Computed values

Y2Ni4AlSi3 (space group P-4m2) by SCAN => DOS within ~0.2 eV of E<sub>F</sub> 0.512 states/eV per atom